Calculated properties

Sc2InIrO8 [Cmmm] by r²SCAN -> bulk elastic modulus 178 GPa
Ag3(SO4)F [P-43m] by r²SCAN -> bulk elastic modulus 74 GPa
CoSbAsO6 [P-31c] by r2SCAN+U -> bulk elastic modulus 155 GPa
FePd6Sb [P4/mmm] by r²SCAN -> bulk elastic modulus 174 GPa